CuGaSiSe4 in I-4; DFT (PBEsol); orientationally averaged refractive index in the long-wavelength limit 2.989
In2GaAl3P6 in P-4m2; DFT (PBEsol); orientationally averaged refractive index in the long-wavelength limit 3.088
BeZnS2 in P-4m2; DFT (PBEsol); orientationally averaged refractive index in the long-wavelength limit 2.395; optical anisotropy Δn (n_e − n_o) 0.024
magnesium metavanadate in C2/m, +0.8% (001) biaxial strain; DFT (PBEsol); orientationally averaged refractive index in the long-wavelength limit 2.018